DFT results

[r2SCAN+rVV10] Y2O3 with an amorphous structure, reaction Y-O + H2 → Y-H + H-O of one molecule with one Y-O bond, at one 2.28 Å bond picked for a low product, with the attacked Y bonded to 6 O, and the leaving O to 4 Y at angles of 89°, 100° and 134° to the bond, at the transition state (remark: a learned potential made the glass; other bonds change too; the attacked bond doesn't fully break): QTAIM charge of the attacked Y center = 2.16 e, Bader charge of the leaving oxygen = -1.38 e, Bader effective charge of the attacking H atom from the molecule = -0.46 e, QTAIM charge of the transferred H atom = 0.32 e
[r2SCAN+rVV10] amorphous Y2Si2O7, reaction Y-O + NH3 → Y-NH2 + H-O of one molecule with one Y-O bond, at one 2.37 Å bond picked as typical, with the attacked Y bonded to 7 O, and the leaving O to 1 Si and 2 Y at angles of 87° and 129° to the bond, at the transition state (remark: a learned potential made the glass; other bonds change too; the attacked bond doesn't fully break): QTAIM charge of the attacked Y center = 2.27 e, Bader charge of the leaving oxygen = -1.48 e, Bader charge of the nitrogen from the molecule = -1.41 e, QTAIM charge of the transferred H atom = 0.64 e